DFT results

Task: estimate the HSE06 result for tungsten on the zinc site with added hydrogen near the interface of a-Al₂O₃ on a-InGaZn₄O₇ (2.7 angstroms inside the InGaZn₄O₇ (amorphous) from interface 1) (remark: one site in one model; this method missed its lab check).
Answer: isotropic W-183 hyperfine coupling of the atom with the most spin (charge state +4) -83.2 MHz